Calculated properties

At the TASK on r²SCAN geometries level, Ce-substituted In₂O₃ (Ia-3, 6.25% of the In sublattice, dopant concentration 1.9×10²¹ cm⁻³) (periodic array of neutral dopants, site beside 6 O, at the undoped r2SCAN lattice, site symmetry 2, no spin-orbit coupling) (remark: not checked against measurements; another form is close in energy, and other methods may prefer it; dopant states pin the Fermi level, so the carrier count is an estimate) shows a mean energy of the second-lowest majority-spin Ce f level in the conduction band (above the valence band edge) of 4.59 eV, a bottom of the second-lowest majority-spin Ce f level in the conduction band (above the valence band edge) of 4.39 eV, a top of the second-lowest majority-spin Ce f level in the conduction band (above the valence band edge) of 4.62 eV, a filling of the second-lowest majority-spin Ce f level in the conduction band of 0.0 % and a share on Ce of the second-lowest majority-spin Ce f level in the conduction band of 87 %.